DFT results

Crystal; Symmetry; Method; Unscreened plasma frequency [eV]; √⟨v_F²⟩ [×10⁵ m/s]; ρλ [×10⁻¹⁶ Ω m²]; Lowest Drude plasma frequency [eV]; ω_p,max [eV]; ρλ product along the best axis [×10⁻¹⁶ Ω m²]
TiPdBi; I4/mmm, tetragonal; r²SCAN; 5.31; 5.98; 11.7; 2.78; 6.20; 9.07
CuAu₂; I4/mmm, tetragonal; r²SCAN; 8.26; 12.2; 9.01; 8.25; 8.28; 8.87
BaPd₂Si; Pnma, orthorhombic; r²SCAN; 1.76; 3.24; 55.5; 1.42; 2.29; 34.8
Au₇Ga₃Sn; C2/m, monoclinic; r²SCAN; 5.52; 8.81; 15.2; 4.95; 6.18; 12.7
LaRh₄Cu; P-6m2, hexagonal; r²SCAN; 4.13; 3.51; 11.6; 2.97; 4.60; 10.1
Ca₂PtSn₃; Cm, monoclinic; r²SCAN; 3.05; 4.61; 27.1; 2.58; 3.43; 21.1
CaPtGa3; Cmcm; r²SCAN; 4.23; 7.30; 21.0; 3.86; 4.44; 19.3
CoNiAs; Amm2, orthorhombic; r²SCAN; 2.18; 2.63; 28.8; 1.71; 2.89; 16.1
La₂ScAg₃; P4/mmm, tetragonal; r²SCAN; 4.39; 4.47; 12.1; 3.49; 4.78; 10.4
Mg2HfPd2; Cmmm; r²SCAN; 5.52; 6.83; 11.7; 5.38; 5.75; 10.9
La4InBiO; Cmcm; r2SCAN+rVV10; 2.10; 2.70; 32.3; 1.76; 2.49; 22.7
Ta₃VRu; C2/m, monoclinic; r²SCAN; 4.69; 4.84; 11.7; 3.83; 5.72; 7.52
Sn8Bi; I4/mmm; r²SCAN; 9.41; 13.4; 7.81; 8.95; 10.26; 6.45
Sc₃Ni₂Al₇; R-3m, rhombohedral; r²SCAN; 4.10; 4.76; 14.6; 2.94; 4.57; 11.8
Ta₂PdSe₂S₄; C2/m, monoclinic; r2SCAN+rVV10; 0.51; 2.36; 516; 0.16; 0.81; 216
Nb2Rh3Zn; P4/mmm; r²SCAN; 6.23; 5.57; 7.41; 5.71; 6.48; 6.64